[r²SCAN] rhombohedral YTa2Fe9 (R-3m, rhombohedral): D(E_F) with spin-orbit interaction = 0.48 per eV per atom, cohesive energy E_c including the spin-orbit interaction = 5.09 eV atom⁻¹
[r²SCAN] triclinic Y3RhAu (P-1, triclinic): D(E_F) with spin-orbit interaction = 0.69 per eV per atom
[r²SCAN] Zr2TaAl (Pmmm): D(E_F) with spin-orbit interaction = 0.76 per eV per atom, cohesive energy E_c including the spin-orbit interaction = 5.76 eV atom⁻¹
[r²SCAN] tetragonal Pt2AgAu (P4mm, tetragonal): D(E_F) with spin-orbit interaction = 0.61 per eV per atom
[r²SCAN] PdRhTe (P21/m): D(E_F) with spin-orbit interaction = 0.59 per eV per atom
[r²SCAN] Sr3Pd7Sn2 (R-3m): D(E_F) with spin-orbit interaction = 0.41 per eV per atom
[r²SCAN] orthorhombic FeCoNiPt (Pmmm, orthorhombic): D(E_F) with spin-orbit interaction = 0.50 per eV per atom, cohesive energy E_c including the spin-orbit interaction = 4.95 eV atom⁻¹
[r²SCAN] orthorhombic Ti3CoIr2GaAl2 (Amm2, orthorhombic): D(E_F) with spin-orbit interaction = 0.34 per eV per atom
[r²SCAN] monoclinic Ti4Ta3Nb4 (C2/m, monoclinic): D(E_F) with spin-orbit interaction = 1.38 per eV per atom, cohesive energy E_c including the spin-orbit interaction = 6.01 eV atom⁻¹
[r2SCAN+rVV10] monoclinic Sn3AsTe2 (C2/c, monoclinic): D(E_F) with spin-orbit interaction = 0.46 per eV per atom
[r²SCAN] orthorhombic Y7Pd2Pt2 (Imm2, orthorhombic): D(E_F) with spin-orbit interaction = 0.94 per eV per atom
[r²SCAN] monoclinic Ca2YAu6 (C2/m, monoclinic): D(E_F) with spin-orbit interaction = 0.38 per eV per atom